DFT results

PET-OMat-S (machine-learned potential) run on Mn2Fe3Rh2Ni3 (P4/mmm, no. 123) finished: bulk modulus = 96 GPa
DFT (PBEsol) run on TaNbNiAl (F-43m) finished: bulk modulus = 169 GPa
DFT (PBEsol) run on MoCr4Ga (F-43m, no. 216) finished: bulk modulus = 243 GPa
MACE-MPA-0 (machine-learned potential) run on YGa (Cmcm) finished: bulk modulus = 56 GPa
DFT (PBEsol) run on Cs2AuBi (Cmcm, no. 63) finished: bulk modulus = 12 GPa
WC run on ZnAlPSe (R3m) finished: bulk modulus = 73 GPa
PET-MAD-S 1.6 (machine-learned potential) run on Ag3PSe4 (P-43m, no. 215) finished: bulk modulus = 50 GPa
r2SCAN meta-GGA run on Ca4Rh2Au2CN (I4/mmm, no. 139) finished: bulk modulus = 84 GPa
MACE-MPA-0 (machine-learned potential) run on Fe3Ir8 (C2/m, no. 12) finished: bulk modulus = 315 GPa
SevenNet-0 (machine-learned potential) run on V7Rh6 (R-3m, no. 166) finished: bulk modulus = 228 GPa
rVV10 run on verbeekite (palladium diselenide) finished: bulk modulus = 54 GPa
DFT (PBEsol) run on Sr3Ga3Ge2TaO14 (P321, no. 150) finished: bulk modulus = 98 GPa